Calculated properties

Task: estimate the a collision-limit estimate on r2SCAN-D4//PBE0-D3(BJ) result for the gas-phase reaction SnMe3(OSiMe3) → SnMe3 + OSiMe3 (remark: not checked against measurements).
Answer: log10 of an upper bound on the high-pressure rate constant in s⁻¹ (200 °C) -24.7, log10 of an upper bound on the high-pressure rate constant in s⁻¹ (300 °C) -17.0 and log10 of an upper bound on the high-pressure rate constant in s⁻¹ (400 °C) -11.6

Q: What does a collision-limit estimate on ωB97M(2)//PBE0-D3(BJ) give for the gas-phase reaction IrCl(cod) → IrCl + cod (cod: 1,5-cyclooctadiene) (remark: not checked against measurements; spin-orbit coupling is treated only roughly)?
A: The log10 of an upper bound on the high-pressure rate constant in s⁻¹ (200 °C) is -31.6, the log10 of an upper bound on the high-pressure rate constant in s⁻¹ (300 °C) is -22.7 and the log10 of an upper bound on the high-pressure rate constant in s⁻¹ (400 °C) is -16.4.

Task: estimate the a collision-limit estimate on PBE0-D3(BJ) result for the gas-phase reaction Cu(hfac)(NMe3) → Cu(hfac) + NMe3 (hfac: hexafluoroacetylacetonato) (remark: not checked against measurements).
Answer: log10 of an upper bound on the high-pressure rate constant in s⁻¹ (200 °C) 2.7, log10 of an upper bound on the high-pressure rate constant in s⁻¹ (300 °C) 5.5 and log10 of an upper bound on the high-pressure rate constant in s⁻¹ (400 °C) 7.4

Q: What does a collision-limit estimate on ωB97M(2)//PBE0-D3(BJ) give for the gas-phase reaction MoO2F2 → MoOF2 + O (remark: not checked against measurements)?
A: The log10 of an upper bound on the high-pressure rate constant in s⁻¹ (200 °C) is -51.5, the log10 of an upper bound on the high-pressure rate constant in s⁻¹ (300 °C) is -39.4 and the log10 of an upper bound on the high-pressure rate constant in s⁻¹ (400 °C) is -30.8.

Task: estimate the a collision-limit estimate on ωB97M-V//PBE0-D3(BJ) result for the gas-phase reaction Si(NMe2)2(OH)2 → Si(NMe2)(OH)2 + NMe2 (remark: not checked against measurements).
Answer: log10 of an upper bound on the high-pressure rate constant in s⁻¹ (200 °C) -26.8, log10 of an upper bound on the high-pressure rate constant in s⁻¹ (300 °C) -18.7 and log10 of an upper bound on the high-pressure rate constant in s⁻¹ (400 °C) -12.9

Task: estimate the a collision-limit estimate on PBE0-D3(BJ) result for the gas-phase reaction Rh(Me-amd)(CO)2 → Rh(Me-amd)(CO) + CO (Me-amd: N,N'-dimethylacetamidinato) (remark: not checked against measurements).
Answer: log10 of an upper bound on the high-pressure rate constant in s⁻¹ (200 °C) -6.7, log10 of an upper bound on the high-pressure rate constant in s⁻¹ (300 °C) -2.4 and log10 of an upper bound on the high-pressure rate constant in s⁻¹ (400 °C) 0.6

Q: What does a collision-limit estimate on CCSD(T)//PBE0-D3(BJ) give for the gas-phase reaction SiBr2 → SiBr + Br (remark: not checked against measurements)?
A: The log10 of an upper bound on the high-pressure rate constant in s⁻¹ (200 °C) is -23.2, the log10 of an upper bound on the high-pressure rate constant in s⁻¹ (300 °C) is -16.4 and the log10 of an upper bound on the high-pressure rate constant in s⁻¹ (400 °C) is -11.6.

Task: estimate the a collision-limit estimate on ωB97M(2)//PBE0-D3(BJ) result for the gas-phase reaction YCl3(SMe2) → YCl3 + Me2S (remark: not checked against measurements).
Answer: log10 of an upper bound on the high-pressure rate constant in s⁻¹ (200 °C) 4.1, log10 of an upper bound on the high-pressure rate constant in s⁻¹ (300 °C) 6.5 and log10 of an upper bound on the high-pressure rate constant in s⁻¹ (400 °C) 8.1

Q: What does a collision-limit estimate on r2SCAN-D4//PBE0-D3(BJ) give for the gas-phase reaction [Sn(OiPr)2]2 → 2 Sn(OiPr)2 (remark: not checked against measurements)?
A: The log10 of an upper bound on the high-pressure rate constant in s⁻¹ (200 °C) is 3.5, the log10 of an upper bound on the high-pressure rate constant in s⁻¹ (300 °C) is 6.6 and the log10 of an upper bound on the high-pressure rate constant in s⁻¹ (400 °C) is 8.7.

Q: What does a collision-limit estimate on r2SCAN-D4//PBE0-D3(BJ) give for the gas-phase reaction [Zn(CF3)2]2 → 2 Zn(CF3)2 (remark: not checked against measurements; the dimer is a loose pair)?
A: The log10 of an upper bound on the high-pressure rate constant in s⁻¹ (200 °C) is 12.2.

Q: What does a collision-limit estimate on ωB97M(2)//PBE0-D3(BJ) give for the gas-phase reaction ZnMe(OiPr) → ZnMe + OiPr (remark: not checked against measurements)?
A: The log10 of an upper bound on the high-pressure rate constant in s⁻¹ (200 °C) is -23.8, the log10 of an upper bound on the high-pressure rate constant in s⁻¹ (300 °C) is -16.4 and the log10 of an upper bound on the high-pressure rate constant in s⁻¹ (400 °C) is -11.2.

Q: What does a collision-limit estimate on PBE0-D3(BJ) give for the gas-phase reaction Se(SiMe3)2 → Se(SiMe3) + SiMe3 (remark: not checked against measurements)?
A: The log10 of an upper bound on the high-pressure rate constant in s⁻¹ (200 °C) is -17.7, the log10 of an upper bound on the high-pressure rate constant in s⁻¹ (300 °C) is -11.2 and the log10 of an upper bound on the high-pressure rate constant in s⁻¹ (400 °C) is -6.6.

Task: estimate the a collision-limit estimate on CCSD(T)//PBE0-D3(BJ) result for the gas-phase reaction SnF4(C2H4) → SnF4 + C2H4 (remark: not checked against measurements; a ligand is only loosely held; at the collision or kT/h limit).
Answer: log10 of an upper bound on the high-pressure rate constant in s⁻¹ (200 °C) 13.0 and log10 of an upper bound on the high-pressure rate constant in s⁻¹ (300 °C) 13.1

Q: What does a collision-limit estimate on ωB97M(2)//PBE0-D3(BJ) give for the gas-phase reaction GeMe(OH)3 → GeMe(OH)2 + OH (remark: not checked against measurements)?
A: The log10 of an upper bound on the high-pressure rate constant in s⁻¹ (200 °C) is -31.2, the log10 of an upper bound on the high-pressure rate constant in s⁻¹ (300 °C) is -22.5 and the log10 of an upper bound on the high-pressure rate constant in s⁻¹ (400 °C) is -16.4.

Task: estimate the a collision-limit estimate on ωB97M-V//PBE0-D3(BJ) result for the gas-phase reaction ZrF4(NCMe) → ZrF4 + MeCN (NCMe: acetonitrile) (remark: not checked against measurements).
Answer: log10 of an upper bound on the high-pressure rate constant in s⁻¹ (200 °C) 8.8, log10 of an upper bound on the high-pressure rate constant in s⁻¹ (300 °C) 10.2 and log10 of an upper bound on the high-pressure rate constant in s⁻¹ (400 °C) 11.2

Q: What does a collision-limit estimate on PBE0-D3(BJ) give for the gas-phase reaction LaCp3(py) → LaCp3 + pyridine (py: pyridine) (remark: not checked against measurements)?
A: The log10 of an upper bound on the high-pressure rate constant in s⁻¹ (200 °C) is 9.8, the log10 of an upper bound on the high-pressure rate constant in s⁻¹ (300 °C) is 11.3 and the log10 of an upper bound on the high-pressure rate constant in s⁻¹ (400 °C) is 12.4.